Computed values

## PbAu2O4 (I41/a)
r2SCAN results
V/N: 14.4 Å³ per atom

## Zr3C2 (P63/mmc)
MACE-MPA-0 (machine-learned potential) results
V/N: 15.9 Å³ per atom

## PbGe15 (P3m1)
PBEsol results
V/N: 23.9 Å³ per atom

## ordered Ba0.5Ca0.5Si2 (P2/m)
PBE results
V/N: 23.9 Å³ per atom